ordered Cu3In1.5Ga0.5ScO6 [P-31m] / MACE-MPA-0 (machine-learned potential) / B_0 127 GPa
WMoSi4 [Cmme] / PET-OMat-S (machine-learned potential) / B_0 209 GPa
ordered In0.25Al0.25Ga0.5As0.25P0.25Sb0.5 [Cm] / SevenNet-l3i5 (machine-learned potential) / B_0 51 GPa
Ti4Al3Si4Ge [C2] / PET-OMat-S (machine-learned potential) / B_0 117 GPa